Simulation summary

| Crystal | Space group | Case | Theory | Remark | Result |
|---|---|---|---|---|---|
| wurtzite ZnO | P63mc | Ni on Zn's site, charge +1, spin 3/2, about C3v symmetry, nucleus: Zn with 4 O at 1.95 to 2.03 Å, 3.25 Å from the atom with the most spin, mean of 6 alike | PBEsol on HSE06 geometries | - | zinc-67 nuclear quadrupole coupling constant (NQCC) 11.0 MHz; N↑ − N↓ in the atom's Voronoi cell 0.010 electrons |
| InGaZnO4 | P2/m | Ga on Zn's site next to interstitial O, Ga and Zn ordered in rows, charge 0, spin 1/2, about C1 symmetry, nucleus: Zn with 6 O at 2.00 to 2.29 Å, 2.29 Å from the atom with the most spin | HSE | this charge is never the stable one | zinc-67 nuclear quadrupole coupling constant (NQCC) -8.52 MHz; EFG asymmetry parameter η 0.75; N↑ − N↓ in the atom's Voronoi cell 0.014 electrons; l = 0 projected spin population in the atom's PAW sphere -0.002 electrons; d-orbital spin population in the atom's PAW sphere 0.014 electrons |
| diamond cubic Si | Fd-3m | Zn on Si's site next to Zn on Si's site, charge +1, spin 1/2, about C2h symmetry, nucleus: Zn with 3 Si at 2.37 to 2.41 Å and 1 Zn at 2.77 Å, part of the defect, 2.37 Å from the atom with the most spin, mean of 2 alike | r2SCAN on HSE06 geometries | probably depends on the cell's size; sensitive to the k-mesh | zinc-67 nuclear quadrupole coupling constant (NQCC) 49.3 MHz; N↑ − N↓ in the atom's Voronoi cell 0.049 electrons |